A surface Ru atom (bonded to 9 Ru, and to Cl and Nb of the adsorbate; 0.1 Å above the adsorbate-free surface's top heavy atom; one of 2 alike) beside intact adsorbed NbCl5 on Ru(0001) (clean surface) (coverage 0.99 per nm²) was studied in r2SCAN+rVV10, where its Ru-Ru bond length (min) equals 2.63 Å, its largest bond length d(Ru–Ru) equals 2.77 Å, its length of the Ru-Cl bond to the adsorbed species equals 2.42 Å and its length of the Ru-Nb bond to the adsorbed species equals 2.94 Å.